| crystal | space group | method | result |
|---|---|---|---|
| K2AgCeBr6 | P21/c | r2SCAN+U | average net Bader charge per K atom 0.86 e; average net Bader charge per Ag atom 0.56 e; average net Bader charge per Ce atom 1.97 e; average net Bader charge per Br atom -0.71 e |
| CaPtAuSb$_2$ | P2$_1$/m | r²SCAN | average net Bader charge per Ca atom 1.49 e; average net Bader charge per Pt atom -1.22 e; average net Bader charge per Au atom -0.68 e; average net Bader charge per Sb atom 0.21 e |
| Sr$_4$MnSn$_3$O$_{12}$ | Im-3m | r2SCAN+U | average net Bader charge per Sr atom 1.64 e; average net Bader charge per Mn atom 2.05 e; average net Bader charge per Sn atom 2.63 e; average net Bader charge per O atom -1.37 e |
| NaCaVO4 | Cmcm | r²SCAN | average net Bader charge per Na atom 0.89 e; average net Bader charge per Ca atom 1.63 e; average net Bader charge per V atom 2.24 e; average net Bader charge per O atom -1.19 e |
| PdCrSe$_4$ | C2/m | r2SCAN+rVV10 | average net Bader charge per Pd atom 0.30 e; average net Bader charge per Cr atom 1.21 e; average net Bader charge per Se atom -0.38 e |
| Y$_5$Ru$_4$Cu | P4/mmm | r²SCAN | average net Bader charge per Y atom 1.50 e; average net Bader charge per Ru atom -1.59 e; average net Bader charge per Cu atom -1.17 e |
| Ca$_3$AgAl$_3$Si$_2$ | P-62m | r²SCAN | average net Bader charge per Ca atom 1.33 e; average net Bader charge per Ag atom -1.85 e; average net Bader charge per Al atom 0.76 e; average net Bader charge per Si atom -2.21 e |
| AgAu$_4$Zn$_2$Al | R-3m | r²SCAN | average net Bader charge per Ag atom 0.17 e; average net Bader charge per Au atom -0.85 e; average net Bader charge per Zn atom 0.62 e; average net Bader charge per Al atom 1.98 e |
| ScH$_2$Cl$_3$ | P6$_3$/mmc | r2SCAN+rVV10 | average net Bader charge per Sc atom 2.00 e; average net Bader charge per H atom 0.00 e; average net Bader charge per Cl atom -0.67 e |
| Li2CeCl6 | P-31c | r2SCAN+rVV10 | average net Bader charge per Li atom 0.91 e; average net Bader charge per Ce atom 2.21 e; average net Bader charge per Cl atom -0.67 e |
| V$_2$WMo | P4/mmm | r²SCAN | average net Bader charge per V atom 0.69 e; average net Bader charge per W atom -0.79 e; average net Bader charge per Mo atom -0.59 e |
| BaCaSe$_2$ | R3m | r2SCAN+rVV10 | average net Bader charge per Ba atom 1.39 e; average net Bader charge per Ca atom 1.51 e; average net Bader charge per Se atom -1.45 e |